An S atom (in C4H9S; bonded to C, and to 3 Rh of the surface) of reacted BuSH (split into C4H9S (on Rh) and H (on Rh)) on adsorbate-free Rh (111) facet (θ = 1.01 nm⁻²) was studied in PBEsol ΔSCF on r2SCAN+rVV10 geometries (remark: not checked against measurements; other products may be lower), where its core-level S 2p3/2 binding-energy shift (relative to S bonded to H and C in gaseous BuSH, after adding the adsorbate-free surface's work function) equals -0.84 eV.